According to r²SCAN, WMoNiP3 in C2/m has an avg. Bader charge (W) of 1.02 e, an avg. Bader charge (Mo) of 0.90 e, an avg. Bader charge (Ni) of 0.19 e and an avg. Bader charge (P) of -0.70 e.
At the r²SCAN level, K10SrSi12 in I-43m shows an avg. Bader charge (K) of 0.74 e, an avg. Bader charge (Sr) of 1.19 e and an avg. Bader charge (Si) of -0.72 e.
At the r²SCAN level, ZrAsS in Immm shows an avg. Bader charge (Zr) of 1.94 e, an avg. Bader charge (As) of -0.80 e and an avg. Bader charge (S) of -1.14 e.
At the r²SCAN+U level, NaUTiO5 in C2/c shows an avg. Bader charge (Na) of 0.90 e, an avg. Bader charge (U) of 2.91 e, an avg. Bader charge (Ti) of 2.29 e and an avg. Bader charge (O) of -1.22 e.
At the r²SCAN+rVV10 level, Ba3Sc2O5I2 in I4/mmm shows an avg. Bader charge (Ba) of 1.50 e, an avg. Bader charge (Sc) of 2.03 e, an avg. Bader charge (O) of -1.42 e and an avg. Bader charge (I) of -0.73 e.
At the r²SCAN+rVV10 level, C14H14CdO8 in P-1 shows an avg. Bader charge (Cd) of 1.42 e, an avg. Bader charge (H) of 0.23 e, an avg. Bader charge (C) of 0.37 e and an avg. Bader charge (O) of -1.23 e.
According to r²SCAN+rVV10, cubic antiperovskite La3AlN has an avg. Bader charge (La) of 1.23 e, an avg. Bader charge (Al) of -1.84 e and an avg. Bader charge (N) of -1.85 e.
At the r²SCAN level, NbFeCo in Imma shows an avg. Bader charge (Nb) of 0.81 e, an avg. Bader charge (Fe) of -0.24 e and an avg. Bader charge (Co) of -0.58 e.
At the r²SCAN+U level, Ni3Mo2O8(TeO3) in C2/m shows an avg. Bader charge (Ni) of 1.41 e, an avg. Bader charge (Mo) of 2.83 e, an avg. Bader charge (Te) of 2.36 e and an avg. Bader charge (O) of -1.11 e.
According to r²SCAN, Ba2ZnAl4Si3 in P-4m2 has an avg. Bader charge (Ba) of 1.18 e, an avg. Bader charge (Zn) of -0.88 e, an avg. Bader charge (Al) of 1.18 e and an avg. Bader charge (Si) of -2.07 e.
According to r²SCAN+rVV10, C13H15ClN4O3 in P1 has an avg. Bader charge (C) of 0.57 e, an avg. Bader charge (H) of 0.09 e, an avg. Bader charge (O) of -1.13 e, an avg. Bader charge (N) of -1.28 e and an avg. Bader charge (Cl) of -0.19 e.
At the r²SCAN+rVV10 level, hafnium silicon telluride in P4/nmm shows an avg. Bader charge (Hf) of 1.63 e, an avg. Bader charge (Si) of -0.69 e and an avg. Bader charge (Te) of -0.94 e.
At the r²SCAN+rVV10 level, Tl3YSb2Te6 in C2/m shows an avg. Bader charge (Tl) of 0.45 e, an avg. Bader charge (Y) of 1.83 e, an avg. Bader charge (Sb) of 0.69 e and an avg. Bader charge (Te) of -0.76 e.
At the r²SCAN level, YMnAu4 in P4/mmm shows an avg. Bader charge (Y) of 1.79 e, an avg. Bader charge (Mn) of 1.05 e and an avg. Bader charge (Au) of -0.71 e.
According to r²SCAN+rVV10, RbSrSb in Pnma has an avg. Bader charge (Rb) of 0.70 e, an avg. Bader charge (Sr) of 1.36 e and an avg. Bader charge (Sb) of -2.06 e.
According to r²SCAN, Ba2CaZn6 in P6/mmm has an avg. Bader charge (Ba) of 1.17 e, an avg. Bader charge (Ca) of 1.40 e and an avg. Bader charge (Zn) of -0.62 e.